First-principles data

Compound & Symmetry & Case & Theory & E$_{C}$ − E$_{D}$ (HSE06) [eV] & E$_{A}$ − E$_{VBM}$ of the defect (HSE06) [eV] & Deepest defect transition level measured from the nearer of the VBM and CBM (HSE06) [eV] \\
\hline
GaAlN2 & P3m1 & O on N's site & HSE06 & 0.08 & 4.14 & 0.08 \\